Calculated properties

| Crystal | Symmetry | Functional | Remark | Log moment slope with log volume | Hydrostatic bulk modulus [GPa] |
|---|---|---|---|---|---|
| FeNiPt2 | I4/mmm | r2SCAN meta-GGA | - | 0.58 | 225 |
| NbCo2Al3 | P4/mmm | r2SCAN meta-GGA | - | 3.25 | 165 |
| Ti4Mn2In5 | P2/m | r2SCAN meta-GGA | - | 1.77 | 82.2 |
| VPd$_{12}$Al$_3$ | P4/mmm | r2SCAN meta-GGA | - | 4.50 | 181 |
| V$_2$Co$_3$Rh$_3$ | Pmmm | r2SCAN meta-GGA | - | 1.97 | 215 |
| ScZr$_2$Fe | Immm | r2SCAN meta-GGA | - | 3.20 | 89.8 |
| Mn$_4$AuC$_2$As | P$\bar{6}$m2 | r2SCAN meta-GGA | - | 1.10 | 165 |
| Sr4NiRu3O12 | Im-3m | r²SCAN+U | - | 0.51 | 167 |
| HfVPt6 | P4/mmm | r2SCAN meta-GGA | - | 1.06 | 248 |
| Sr8PtP2 | C2/m | r2SCAN meta-GGA | - | 0.84 | 24.5 |
| VMnRuPt | Pmmm | r2SCAN meta-GGA | - | 3.11 | 142 |
| ThCr2Si2-type SmCo₂P₂ | - | r2SCAN meta-GGA | 4f moments left out | 0.91 | 139 |
| Ho$_2$Co$_7$B$_3$ | P6/mmm | r2SCAN meta-GGA | 4f moments left out | 1.09 | 195 |
| Sc$_8$Al | I4/mmm | r2SCAN meta-GGA | - | 0.97 | 59.3 |
| FeCo$_7$ | Fmmm | r2SCAN meta-GGA | - | 0.44 | 206 |
| Fe$_4$Ru$_8$GaSi$_3$ | R$\bar{3}$m | r2SCAN meta-GGA | - | 0.40 | 259 |